Simulation summary

orthorhombic InAl$_{2}$AsSb$_{2}$ (Imm2), (010) face, d$_{slab}$ = 12.9 Å
functional: PBEsol
ionization potential: 4.91 eV

triclinic MgMn$_{2}$P$_{2}$O$_{8}$F$_{2}$ (P-1), Sn$_{P}$, 1/4 substitution
functional: LDA
cell spin magnetic moment: 1 Bohr magnetons
maximum atom-resolved spin moment: 3.533 Bohr magnetons

ZrTi3N4 (Cmmm), O substituting for N (next to 5 Ti and 1 Zr), 25% O
functional: r2SCAN
cell length a: 6.160 Å
cell parameter along the b axis: 8.679 Å
cell parameter along the c axis: 3.091 Å
average bond length at the dopant site (6 nearest neighbors): 2.272 Å
volume change per atom: 1.189 %

cubic MgPd$_{2}$Sb (magnesium palladium antimonide) (Fm-3m)
functional: PBEsol
near-Fermi-level density of states (DOS, window half-width ≈ 0.4 eV): 0.321 states/eV per atom